Computed values

| crystal | space group | functional | remark | excess enthalpy over a mechanical mixture of Fm-3m CaF2 and Fm-3m ZnF2 [meV/atom] |
|---|---|---|---|---|
| tetragonal ZnCaF4 | P4/mmm | DFT (PBEsol) | - | 38.11 |
| Ca3ZnF8 | Pm-3m | DFT (PBEsol) | doubtful: the cell and its end members may not have kept one structure | 27.68 |